Simulation summary

With ωB97M-V//ωB97X-D3(BJ), we obtain for the gas-phase abstraction Ir(EtCp)(chd) + H → Ir(cyclo[C(CH2CH2)CHCHCHCH])(chd) + H2 (chd: 1,3-cyclohexadiene) a quantum tunnelling correction factor at 100 °C from the Eckart model for the highest transition state of 3.6, a quantum tunnelling correction factor at 200 °C from the Eckart model for the highest transition state of 2.2, a quantum tunnelling correction factor at 300 °C from the Eckart model for the highest transition state of 1.7 and a quantum tunnelling correction factor at 400 °C from the Eckart model for the highest transition state of 1.5.